H interstitial in amorphous In-W-Zn-O (In:W:Zn = 3:1:2), independent structural model 6 with 155 atoms / r2SCAN + transition-state theory (remark: a learned potential made the glass; the activation energy is too high, to judge by measurements on In-Ga-Zn oxides) / log10 D_eff [cm²/s] (T = 100 °C, E_F = CBM, trapping at q = -1) -19.6 / log10 D_eff [cm²/s] (T = 200 °C, E_F = CBM, trapping at q = -1) -15.5 / log10 D_eff [cm²/s] (T = 300 °C, E_F = CBM, trapping at q = -1) -12.8 / log10 D_eff [cm²/s] (T = 400 °C, E_F = CBM, trapping at q = -1) -11.0
interstitial H in amorphous In2O3 (in cells of 150 atoms), sample average / DD-PBE0 + transition-state theory with r2SCAN prefactors (remark: a learned potential made the glass; the activation energy is too high, to judge by measurements on In-Ga-Zn oxides) / log10 D_eff [cm²/s] (T = 100 °C, E_F = CBM, trapping at q = -1) -18.5 / log10 D_eff [cm²/s] (T = 200 °C, E_F = CBM, trapping at q = -1) -14.9 / log10 D_eff [cm²/s] (T = 300 °C, E_F = CBM, trapping at q = -1) -12.5 / log10 D_eff [cm²/s] (T = 400 °C, E_F = CBM, trapping at q = -1) -10.9
H interstitial in amorphous In-Ga-Zn-O (In:Ga:Zn = 2:2:1), independent structural model 8 with 168 atoms / HISS + transition-state theory with r2SCAN prefactors (remark: a learned potential made the glass; the activation energy is too high, to judge by measurements) / log₁₀(D / cm² s⁻¹) in charge state +1 at 100 °C -15.6 / log₁₀(D / cm² s⁻¹) in charge state +1 at 200 °C -12.6 / log₁₀(D / cm² s⁻¹) in charge state +1 at 300 °C -10.7 / log₁₀(D / cm² s⁻¹) in charge state +1 at 400 °C -9.4
H interstitial in amorphous In-Hf-Zn-O (In:Hf:Zn = 3:1:2), independent structural model 6 with 145 atoms / HISS + transition-state theory with r2SCAN prefactors (remark: a learned potential made the glass; the activation energy is too high, to judge by measurements on In-Ga-Zn oxides; corrected for the glass's own relaxation) / log10 D_eff [cm²/s] (T = 100 °C, E_F = CBM, trapping at q = -1) -26.9 / log10 D_eff [cm²/s] (T = 200 °C, E_F = CBM, trapping at q = -1) -21.4 / log10 D_eff [cm²/s] (T = 300 °C, E_F = CBM, trapping at q = -1) -17.8 / log10 D_eff [cm²/s] (T = 400 °C, E_F = CBM, trapping at q = -1) -15.3
H at an interstitial site in amorphous Ga-Zn oxide (Ga:Zn = 2:1 at. ratio), independent structural model 1 with 168 atoms / HISS + transition-state theory with r2SCAN prefactors (remark: a learned potential made the glass; the activation energy is too high, to judge by measurements) / log₁₀(D / cm² s⁻¹) in charge state +1 at 100 °C -20.2 / log₁₀(D / cm² s⁻¹) in charge state +1 at 200 °C -16.0 / log₁₀(D / cm² s⁻¹) in charge state +1 at 300 °C -13.2 / log₁₀(D / cm² s⁻¹) in charge state +1 at 400 °C -11.2
H interstitial in amorphous In-Ga-Zn-O (In:Ga:Zn = 10:1:1), independent structural model 1 with 177 atoms / HSE06 + transition-state theory with r2SCAN prefactors (remark: a learned potential made the glass; the activation energy is too high, to judge by measurements) / log₁₀(D / cm² s⁻¹) in charge state +1 at 100 °C -22.4 / log₁₀(D / cm² s⁻¹) in charge state +1 at 200 °C -17.8 / log₁₀(D / cm² s⁻¹) in charge state +1 at 300 °C -14.9 / log₁₀(D / cm² s⁻¹) in charge state +1 at 400 °C -12.7
interstitial H in amorphous Ga-Zn oxide (Ga:Zn = 1:5), 150-atom sample no. 7 / HSE06 (relaxed in HSE06) + transition-state theory with r2SCAN prefactors (remark: a learned potential made the glass; the activation energy is too high, to judge by measurements) / log10 D_eff [cm²/s] (T = 200 °C, E_F = CBM, trapping at q = -1) -15.1
H at an interstitial site in amorphous Ga-Zn oxide (Ga:Zn = 1:1 at. ratio), independent structural model 8 with 162 atoms / HSE06 + transition-state theory with r2SCAN prefactors (remark: a learned potential made the glass; the activation energy is too high, to judge by measurements) / log10 D_eff [cm²/s] (T = 100 °C, E_F = CBM, trapping at q = -1) -15.6
H at an interstitial site in amorphous In-Ti oxide (In:Ti = 5:1 at. ratio), independent structural model 2 with 155 atoms / DD-PBE0 + transition-state theory with r2SCAN prefactors (remark: a learned potential made the glass; the activation energy is too high, to judge by measurements on In-Ga-Zn oxides) / log₁₀(D / cm² s⁻¹) in charge state +1 at 100 °C -20.5 / log₁₀(D / cm² s⁻¹) in charge state +1 at 200 °C -16.3 / log₁₀(D / cm² s⁻¹) in charge state +1 at 300 °C -13.5 / log₁₀(D / cm² s⁻¹) in charge state +1 at 400 °C -11.5
oxygen vacancy in amorphous Ga–Zn–O (Ga:Zn = 5:1), independent structural model 1 with 174 atoms / HSE06 (relaxed in HSE06) + transition-state theory with r2SCAN prefactors (remark: a learned potential made the glass; not checked against measurements; corrected for the glass's own relaxation; a lower path may be missing) / log10 D_eff [cm²/s] (T = 100 °C, E_F = CBM, trapping at q = 0) -34.4
vacant O site in amorphous In–Ga–Zn oxide (In:Ga:Zn = 5:1:6), independent structural model 2 with 162 atoms / HSE06 (relaxed in HSE06) + transition-state theory with r2SCAN prefactors (remark: a learned potential made the glass; not checked against measurements; corrected for the glass's own relaxation) / log₁₀(D / cm² s⁻¹) in charge state +2 at 100 °C -20.1 / log₁₀(D / cm² s⁻¹) in charge state +2 at 200 °C -15.8 / log₁₀(D / cm² s⁻¹) in charge state +2 at 300 °C -13.1
H interstitial in amorphous In-Sn-Zn-O (In:Sn:Zn = 1:1:1), sample average / HSE06 + transition-state theory with r2SCAN prefactors (remark: a learned potential made the glass; the activation energy is too high, to judge by measurements on In-Ga-Zn oxides) / log10 D_eff [cm²/s] (T = 100 °C, E_F = CBM, trapping at q = -1) -19.3 / log10 D_eff [cm²/s] (T = 200 °C, E_F = CBM, trapping at q = -1) -15.6 / log10 D_eff [cm²/s] (T = 300 °C, E_F = CBM, trapping at q = -1) -13.2 / log10 D_eff [cm²/s] (T = 400 °C, E_F = CBM, trapping at q = -1) -11.5
H interstitial in amorphous InGaZnO4 (cooling rate 3 K/ps), independent structural model 2 with 168 atoms / DD-PBE0 + transition-state theory with r2SCAN prefactors (remark: a learned potential made the glass; the activation energy is too high, to judge by measurements) / log₁₀(D / cm² s⁻¹) in charge state +1 at 100 °C -18.3 / log₁₀(D / cm² s⁻¹) in charge state +1 at 200 °C -14.7 / log₁₀(D / cm² s⁻¹) in charge state +1 at 300 °C -12.3
H at an interstitial site in amorphous In-W oxide (In:W = 5:1 at. ratio), independent structural model 6 with 165 atoms / HSE06 + transition-state theory with r2SCAN prefactors (remark: a learned potential made the glass; the activation energy is too high, to judge by measurements on In-Ga-Zn oxides) / log10 D_eff [cm²/s] (T = 200 °C, E_F = CBM, trapping at q = -1) -15.5 / log10 D_eff [cm²/s] (T = 400 °C, E_F = CBM, trapping at q = -1) -10.9
interstitial hydrogen in amorphous Ga2O3, sample average / DD-PBE0 + transition-state theory with r2SCAN prefactors (remark: a learned potential made the glass; the activation energy is too high, to judge by measurements) / log₁₀(D / cm² s⁻¹) in charge state +1 at 100 °C -18.8 / log₁₀(D / cm² s⁻¹) in charge state +1 at 200 °C -15.1 / log₁₀(D / cm² s⁻¹) in charge state +1 at 300 °C -12.7 / log₁₀(D / cm² s⁻¹) in charge state +1 at 400 °C -11.1
H interstitial in amorphous In-Ga-Zn-O (In:Ga:Zn = 3:2:1), independent structural model 2 with 174 atoms / HISS + transition-state theory with r2SCAN prefactors (remark: a learned potential made the glass; the activation energy is too high, to judge by measurements) / log10 D_eff [cm²/s] (T = 100 °C, E_F = CBM, trapping at q = -1) -16.3
an O vacancy in amorphous In-Ga-Zn oxide (In:Ga:Zn = 1:1:4), 156-atom sample no. 5 / HISS + transition-state theory with r2SCAN prefactors (remark: a learned potential made the glass; not checked against measurements; corrected for the glass's own relaxation) / log₁₀(D / cm² s⁻¹) in charge state +2 at 100 °C -21.8
interstitial H in amorphous In-Mg oxide (In:Mg = 5:1), mean over samples / HISS + transition-state theory with r2SCAN prefactors (remark: a learned potential made the glass; the activation energy is too high, to judge by measurements on In-Ga-Zn oxides) / log₁₀(D / cm² s⁻¹) in charge state +1 at 100 °C -19.3 / log₁₀(D / cm² s⁻¹) in charge state +1 at 200 °C -15.5 / log₁₀(D / cm² s⁻¹) in charge state +1 at 300 °C -13.1 / log₁₀(D / cm² s⁻¹) in charge state +1 at 400 °C -11.3
vacant O site in amorphous In–Ga–Zn oxide (In:Ga:Zn = 1:1:2), independent structural model 4 with 162 atoms / HSE06 + transition-state theory with r2SCAN prefactors (remark: a learned potential made the glass; not checked against measurements; corrected for the glass's own relaxation) / log₁₀(D / cm² s⁻¹) in charge state +2 at 100 °C -17.8 / log₁₀(D / cm² s⁻¹) in charge state +2 at 200 °C -14.5 / log₁₀(D / cm² s⁻¹) in charge state +2 at 300 °C -12.3 / log₁₀(D / cm² s⁻¹) in charge state +2 at 400 °C -10.8
H interstitial in amorphous In-Ga-Zn-O (In:Ga:Zn = 1:4:1), independent structural model 8 with 174 atoms / HISS + transition-state theory with r2SCAN prefactors (remark: a learned potential made the glass; the activation energy is too high, to judge by measurements) / log₁₀(D / cm² s⁻¹) in charge state +1 at 100 °C -21.4 / log₁₀(D / cm² s⁻¹) in charge state +1 at 200 °C -17.0 / log₁₀(D / cm² s⁻¹) in charge state +1 at 300 °C -14.2
interstitial H in amorphous In-Ga-Zn oxide (In:Ga:Zn = 1:2:1), 171-atom sample no. 8 / HISS + transition-state theory with r2SCAN prefactors (remark: a learned potential made the glass; the activation energy is too high, to judge by measurements) / log10 D_eff [cm²/s] (T = 100 °C, E_F = CBM, trapping at q = -1) -25.9 / log10 D_eff [cm²/s] (T = 200 °C, E_F = CBM, trapping at q = -1) -20.7 / log10 D_eff [cm²/s] (T = 300 °C, E_F = CBM, trapping at q = -1) -17.2 / log10 D_eff [cm²/s] (T = 400 °C, E_F = CBM, trapping at q = -1) -14.8